First-principles data

With DFT (LDA), we obtain for polar orthorhombic (Pca21) HfO2 with Mg on 6.25% of the cation sites and compensating vacancies on 3.12% of the O sites (film orientation (001), biaxial strain -2%, one Hf30Mg2O62 SQS, switching path: uniform, via tetragonal) (remark: not checked against measurements; the tetragonal structure is distorted) a switching barrier E_b of 39.2 meV per formula unit, a reaction energy of polarization switching, E_final − E_initial, without dopant rearrangement of 9.0 meV per formula unit and a P_s = ΔP/2 along the c axis of 52.2 μC/cm².

Calculations on a free-standing 0.65 nm thick (0001) film of Os in P63/mmc (3 atomic layers thick, top surface covered by an ordered chlorine overlayer at 7.7 atoms nm⁻²) with DFT-r2SCAN yield a relaxed interlayer distance between layers 1 and 2 from the top of 2.064 Å and a relaxed interlayer distance between layers 2 and 3 from the top of 2.091 Å.

With RPBE at r2SCAN's lattice, we obtain for a substitutional Ti impurity at the Si site next to a substitutional F impurity at the C site (Ti_Si–F_C) in 4H-SiC in P63mc (4H polytype, charge 0, C1 but nearly Cs symmetry, atom: the defect's F, with 1 Si and 1 Ti as neighbours) an ω_E (stiffest axis, all other atoms clamped) of 683 cm-1.

With HSE06 on r2SCAN geometries, we obtain for an H atom (neighbours Ga at 1.62 Å (which has 3 O), Zn at 2.09 Å (3 O), In at 2.30 Å (5 O); nearest O at 2.63 and 2.71 Å) at an O vacancy holding one H (charge 0; as H on metal; the missing O was bonded to 2 In, 1 Ga and 1 Zn; nearest metals Ga at 1.8 Å, Zn at 2.0 Å, In at 2.3 Å, In at 3.6 Å and In at 3.7 Å) in a-InGaZnO4 (cooling rate 270 K/ps) (remark: not checked against measurements; a learned potential made the glass; this form is never the stable one in HSE06) a one-third of the trace of the ¹H hyperfine tensor of 3.0 MHz, a ¹H hyperfine coupling tensor principal component (smallest in magnitude) of 2.1 MHz, a principal ¹H hyperfine coupling constant of intermediate magnitude of 2.4 MHz and a largest-magnitude principal value of the ¹H hyperfine tensor of 4.5 MHz.

With DFT-HSE06, we obtain for As on Zn's site in Zn4SeS3 in P-43m (an ordered alloy) a lowest value of q among the stable charge states of -1 e.

Calculations on Sr-site-substituted SrTiO3 in the perovskite structure (4 Ba per 8 f.u.) (one quasi-random cell, (110) film clamped to the lattice of SrRuO3, space group Ama2, pseudocubic axes a ≤ b, single domain at 0 K and fixed strain) with r2SCAN+rVV10 with PBEsol's Born charges and ε∞ (remark: this method missed its lab check; functionals disagree over twofold along one direction; functionals give different space groups; for one orientation of the dopants; the cell is polar, so this may be a frozen ferroelectric's response; omits the quantum motion that keeps real SrTiO3 non-polar) yield a mean static dielectric constant ε_0 of 234, a static ε_r perpendicular to the film surface of 67.9, a static k-value in the a direction of 82.4, a b-axis static dielectric constant of 82.4 and a static permittivity parallel to the c axis of 540.

Calculations on delafossite PtCoO2 with LAK (remark: not checked against measurements) yield a ρ₀λ product along a (constant mean free path approximation) of 14.9 ×10⁻¹⁶ Ω m², a (ρ₀λ)_c, constant mean free path of 25200 ×10⁻¹⁶ Ω m² and an orientation-averaged ρ₀λ figure of merit in the constant-mean-free-path approximation of 22.4 ×10⁻¹⁶ Ω m².

Calculations on the gas-phase dissociative electron attachment e⁻ + BMe2(dmp) → BMe2 + dmp⁻ (dmp: 3-dimethylaminopropyl) with B2GP-PLYP-D3(BJ)//ωB97X-D3(BJ) (remark: not checked against measurements) yield a thermochemical threshold at 0 K of 4.87 eV.

With HSE06 on r2SCAN+rVV10 geometries, we obtain for wurtzite GaN with Li on 16.7% of the cation sites and Nb on 16.7% of the cation sites (stress-free, one quasi-random Ga32Li8Nb8N48 cell) (remark: this method missed its lab check) a calculated E_g (counting any defect levels) of 1.00 eV.

With DFT-r2SCAN, we obtain for an O atom (neighbours Zn at 1.92 Å (which has 4 O), In at 2.08 Å (4 O), In at 2.15 Å (5 O), Zn at 2.19 Å (5 O); 3.19 Å from the defect) at interstitial H (charge -1; as H on metal; nearest metals In at 1.8 Å, Zn at 1.9 Å, Zn at 2.1 Å, In at 2.9 Å and In at 2.9 Å) in amorphous indium zinc oxide with an atomic In:Zn ratio of 1:2 (remark: not checked against measurements; a learned potential made the glass; usually not the lowest form at this charge; without the cell's charged background, about 0.2 eV higher per unit of positive charge; with the core hole its sign may differ) an initial-state O 1s binding energy relative to the average for oxygen in the defect-free film of -0.10 eV and a ΔE_B(O 1s, initial state) with respect to the same site in the defect-free cell of -0.51 eV.

With DFT-r2SCAN, we obtain for a free-standing 0.73 nm thick (001) film of HfSi2 in Cmcm (4 atomic layers thick, [100] transport at 300 K, states projected onto atom-centered spheres) a ballistic conductance projected onto layer 1 from the top (Hf + Si), normalized to the total of 27.7 % and a ballistic conductance projected onto layer 2 from the top (Hf + Si), normalized to the total of 22.3 %.

With DD-PBE0 on HSE06 geometries, we obtain for a substitutional Mn impurity at the Ga site next to a substitutional Al impurity at the Ga site (Mn_Ga–Al_Ga) in GaN (charge +1, spin 3/2, about C1 symmetry, nucleus: Al with 4 N at 1.88 to 1.90 Å, part of the defect, 3.21 Å from the atom with the most spin) (remark: the isotropic part lacks core polarization) a ²⁷Al Fermi contact coupling A_iso of 6.50 MHz and a b(²⁷Al) = (A_∥ − A_iso)/2 of 0.78 MHz.

With ωB97M-V/SMD//B3LYP-D4, we obtain for the aqueous cleavage of the Si-O bond of Si(OH)2F-OSi(OH)3 (a cluster model of SiO2) by acid hydrolysis with H3O⁺ (4 further explicit waters, etchant at 1 mol/L, associative path) (remark: this method missed its lab check; probably too high, as the hydronium must stay beside the bond) a ΔG‡ at 25 °C (maximum rise in G from the reactants or any prior minimum) of 68.2 kJ/mol, a common logarithm of the transition-state theory (TST) rate per bond per second in 1 molar etchant at 25 °C of 0.9 and a log_10 of the per-bond second-order Eyring rate constant (M⁻¹ s⁻¹) at 25 °C in the dilute limit of 0.9.

With HSE06 on r2SCAN geometries, we obtain for an O atom (bonded to 2 In and 2 Zn; 3.85 Å from the defect) at an O vacancy (charge +2; the missing O was bonded to 2 In and 2 Zn; nearest metals Zn at 2.4 Å, In at 2.5 Å, Zn at 2.7 Å, In at 2.8 Å and Zn at 2.9 Å) in amorphous indium zinc oxide with an atomic In:Zn ratio of 1:1 (remark: such values missed their lab check; a learned potential made the glass) a nuclear quadrupole coupling constant C_Q of ¹⁷O of -2.05 MHz.

With BEEF-vdW on rescaled rev-vdW-DF2 geometries, we obtain for outward diffusion of O at the Ir(111) surface (1.7 O atoms/nm², from its most stable site 2.15 to 4.3 Å deep to that up to 2.15 Å deep) (remark: not checked against measurements; magnetic, but relaxed without spin; the saddle leads to a state with a displaced host atom; not the effective barrier, as the route passes a lower minimum that would trap the atom) an E_TS − E_IS without zero-point energy of 1.89 eV.

With ωB97M-V//r2SCAN+rVV10, we obtain for the reaction O-H* + VO(OiPr)3 → O-V(OH)(OiPr)3* (addition across a double bond) on OH-terminated α-cristobalite SiO2(101), 4.9 single SiOH/nm² (surface supercell of 1.63 nm²) (remark: not checked against measurements) an adsorption energy before reaction, E(adsorbed) − E(separated) of -1.26 eV, a reaction energy relative to the separated reactants of -0.43 eV and a reaction energy at the most stable site found, from separated reactants to product of -0.70 eV.

Calculations on a C vacancy near the interface of SiO2 on the polar faces of 4H-SiC (model 3) (0.7 Å into the 4H-SiC from interface 2, the C face, (000-1), of 4H-SiC against SiO2, at a site bonded to 4 Si, Fermi level at the VBM of 4H-SiC, against graphite) with HISS (remark: one site in one model; not checked against measurements) yield an E_form(q = +1) of 2.83 eV, an E_form(q = -1) of 8.25 eV and an E_form(q = -2) of 11.67 eV.

Calculations on the gas-phase ion-pair formation e⁻ + SeCl(NHtBu) → Se(NHtBu)⁺ + Cl⁻ + e⁻ with ωB97M-V//ωB97X-D3(BJ) (remark: not checked against measurements) yield a thermochemical threshold at 0 K of 6.73 eV.

Calculations on a Ga atom (with a share of the trapped electrons; neighbours O at 1.89, 1.94 and 1.95 Å; nearest metal Ga at 2.60 Å; 2.54 Å from the defect) at interstitial H (charge -1; as a hydroxyl; nearest metals Ga at 2.4 Å, Ga at 2.4 Å, Ga at 2.5 Å, In at 2.6 Å and Ga at 2.8 Å) in amorphous multicomponent oxide with In, Ga and Zn cations in a mole ratio of 1:4:1 with HSE06 on r2SCAN geometries (remark: such values missed their lab check; a learned potential made the glass; metals trap two of the electrons, and in HSE06 such forms are almost never as stable as charge +1; includes a lasting rearrangement of the glass) yield a gallium-71 quadrupolar coupling C_Q of 35.4 MHz and an asymmetry η_Q of the quadrupole coupling tensor of 0.45.

With rev-vdW-DF2, we obtain for the band of the antisymmetric N-H stretch of weakly hydrogen-bonded NH2 bonded to Hf and Si (one mode per cell) at the reacting site before the step N-HfCl3* + N2H4 → N-HfCl2(NHNH2)* + HCl (earlier: HfCl4 binds at N-H and loses Cl as HCl) on (0001) face of beta-Si3N4 carrying 6.0 NH2 sites and 6.0 NH sites per nm² (simulation cell of 1.5 nm²) (remark: not checked against measurements) an IR intensity per cell from the dynamic dipole normal to the surface of 11 km/mol.

With HSE06 on r2SCAN geometries, we obtain for an O atom (bonded to 4 Zn; 3.80 Å from the defect) at interstitial H (charge +1; as a hydroxyl; nearest metals Zn at 2.4 Å, Zn at 2.4 Å, Zn at 2.5 Å, Zn at 2.6 Å and Zn at 2.8 Å) in amorphous gallium zinc oxide with an atomic Ga:Zn ratio of 1:5 (remark: such values missed their lab check; a learned potential made the glass; includes a lasting rearrangement of the glass) a nuclear quadrupole coupling constant C_Q of ¹⁷O of 2.03 MHz.

With PBEsol on HSE06 geometries, we obtain for a substitutional Sr impurity at the Hf site next to a substitutional La impurity at the Zr site (Sr_Hf–La_Zr) in ordered Hf0.5Zr0.5O2 in Pc (polar orthorhombic phase, Hf and Zr in alternate (001) planes, charge 0, spin 1/2, about C1 symmetry, nucleus: Zr with 8 O at 2.03 to 2.59 Å, 2.2 Å from the atom with the most spin) (remark: the defect's images may have set the spin's place) a ⁹¹Zr quadrupole coupling constant C_Q of 40.9 MHz and a site spin magnetisation (Voronoi-cell integration) of -0.012 electrons.

With r2SCAN+rVV10//rev-vdW-DF2, we obtain for the dissociation of adsorbed Si3H8 into adsorbed SiH3SiH2SiH2 and H on the Ni-covered, Si-terminated NiSi2(111) surface (15.6 Ni nm⁻²) (A = 1.15 nm²) (remark: not checked against measurements; an adsorbate has partly split; it may split as it lands; an adsorbed state may be short-lived) a reaction energy E_rxn, non-interacting separate adsorbates of -0.68 eV.

Calculations on the dissociation of adsorbed BBr into adsorbed B and Br on Mo(111) with harmonic transition-state theory on optB88-vdW//rev-vdW-DF2 (remark: the same calculation in rev-vdW-DF2 missed its lab check on barriers; no saddle, as the path falls straight to the products; a reactant or product has no intact minimum) yield a log10(k_rev/s⁻¹) at 300 °C, per site at unit coverages of -32.6.